DFT results

* the reaction TiCl2* → TiCl* + Cl* on Si/Ti-terminated Ti5Si3(0001): harmonic transition-state theory on r2SCAN+rVV10//rev-vdW-DF2 (remark: the same calculation in rev-vdW-DF2 missed its lab check on barriers; run without spin, with rev-vdW-DF2's change with spin added; the program warned about an electronic state) log10 k_fwd (s⁻¹) at 200 °C 8.6, log10 k_fwd (s⁻¹) at 300 °C 9.3, log10 k_fwd (s⁻¹) at 400 °C 9.8, common logarithm of the rate constant of the back reaction in s⁻¹ per site, at 300 °C and unit coverages 5.3
* monoclinic HfO2 (P21/c), Ta on Hf's site next to interstitial H, charge +1, spin 1/2, about C1 symmetry, nucleus: H with 1 O at 0.98 Å and 1 Ta at 2.35 Å, part of the defect, 2.35 Å from the atom with the most spin: PBEsol on HSE06 geometries (remark: this charge is never the stable one) ¹H isotropic hyperfine coupling constant 20.1 MHz, ¹H dipolar hyperfine coupling T (A∥ = a_iso + 2T) 4.17 MHz, spin-up minus spin-down electron count in the atom's Voronoi cell 0.023 electrons
* amorphous In-Zn-O with In:Zn = 1:3, O atom (bonded to 2 In and 2 Zn; 3.33 Å from the defect) at interstitial H (charge +1; as a hydroxyl; nearest metals Zn at 2.4 Å, Zn at 2.4 Å, Zn at 2.6 Å, Zn at 2.6 Å and In at 2.6 Å): r2SCAN (remark: not checked against measurements; a learned potential made the glass; without the cell's charged background, about 0.2 eV higher per unit of positive charge; with the core hole its sign may differ) ΔEB(O 1s, initial state) with respect to the pristine-film O average 0.06 eV, O 1s BE shift (initial state only, same atom, defective minus pristine) 0.10 eV
* gas-phase dissociative electron attachment e⁻ + MnCp(CO)2(PF3) → MnCp(CO)2⁻ + PF3: PBE0-D3(BJ)//ωB97X-D3(BJ) (remark: not checked against measurements; the double hybrid and the other functionals disagree) reaction threshold energy from thermochemistry at 0 K 0.62 eV